[r²SCAN+rVV10] CuIn₂₄S₃₆Si₁₁ (space group No. 1): formation energy from the elements = -0.56 eV atom⁻¹
[DFT (r2SCAN)] O₂₂Ti₁₃ (space group No. 64): formation energy from the elements = -3.21 eV atom⁻¹
[r²SCAN+D4] Te₃Y (space group No. 63): formation energy from the elements = -1.08 eV atom⁻¹
[hybrid DFT (HSE06)] Ca₇KO₁₆V₈ (space group No. 5): formation energy from the elements = -2.64 eV atom⁻¹